Calculated properties

We ran vdW-DF on a neutral missing In atom (v_In) (12-fold site) in trigonal In5AgY3 [#157] (27-atom cell, from the pure elements) (remark: doubtful: it includes the strain energy of another functional's geometry) and found that its energy of formation is 0.49 eV. When a neutral missing Mn atom (v_Mn) in trigonal FeMn2C6N6 [#162] (30-atom cell, from the pure elements) is calculated with PET-OMat-S (machine-learned potential), the energy of formation is 1.63 eV. We ran DFT-r2SCAN on a neutral native Mo interstitial (Mo_i) in trigonal MoAs [#156] (36-atom cell, As-rich) and found that its energy of formation is 6.82 eV. We ran rMS-RPBEl on a neutral missing Pt atom (v_Pt) (8-fold site) in CaCu5-type Pt5Sr (36-atom cell, Sr-rich) (remark: doubtful: it includes the strain energy of another functional's geometry) and found that its energy of formation is 1.63 eV. We ran DFT-r2SCAN on a neutral Ba vacancy (next to 8 Ba) in Ba3Sr [Cmcm] (32-atom cell, Sr-rich) and found that its energy of formation is 1.03 eV. We ran DFT-r2SCAN on a neutral Ge vacancy in Cu3Ge [P63/mmc] (24-atom cell, Cu-rich) and found that its energy of formation is 1.02 eV. We ran DFT-PBEsol on a neutral missing Te atom (v_Te) (4-fold site) in monoclinic AuNiTe4 [#10] (24-atom cell, from the pure elements) and found that its energy of formation is 0.96 eV. When the neutral H interstitial (H_i) in hexagonal Al2PtHf6 [#189] (27-atom cell, from the pure elements) is calculated with DFT-HSE06 (remark: doubtful: it includes the strain energy of another functional's geometry), the energy of formation is -0.79 eV. When neutral antisite Pd on the Au sublattice (Pd_Au) (next to 1 Al, 7 Au and 4 Pd) in monoclinic AlAu3Pd [#12] (30-atom cell, from the pure elements) is calculated with r²SCAN+SOC (remark: doubtful: it includes the strain energy of another functional's geometry), the energy of formation is -0.29 eV. We ran DFT-HSE06 on a neutral native O interstitial (O_i) in rhombohedral TiIn2ZnO6 [#146] (40-atom cell, from the pure elements) and found that its energy of formation is 1.71 eV. We ran MS0 on a neutral missing Sn atom (v_Sn) in tetragonal SnSi5C6 [#115] (48-atom cell, from the pure elements) (remark: doubtful: it includes the strain energy of another functional's geometry) and found that its energy of formation is 3.96 eV. We ran vdW-DF2 on a neutral Ga vacancy (site 1 of 3) in Ba2Pd3Ga4Sn [C222] (30-atom cell, from the pure elements) (remark: doubtful: it includes the strain energy of another functional's geometry) and found that its energy of formation is 0.36 eV.